Crystal & Space group & Case & Method & Substitution energy [eV] \\
\hline
W2C & P-31m & N substituting for C (site 2 of 2), 1 in 9 & PET-OMAD-S (machine-learned potential) & -0.40 \\
NiSnSb$_2$ & R3m & substitutional In impurity at the Ni site (In$_{Ni}$), 1 out of 7 & PET-OMat-S (machine-learned potential) & -0.76 \\
PtNiCuAl$_3$ & R3m & substitutional Zn impurity at the Al site (Zn$_{Al}$) (next to 3 Al, 3 Cu, 3 Ni and 1 Pt), 1 out of 12 & DFT (r2SCAN) & 0.70 \\
ilmenite-type ZnGeO3 & R-3 & Ga substituting for Ge, 1 in 8 & DFT (PBE) & 1.48 \\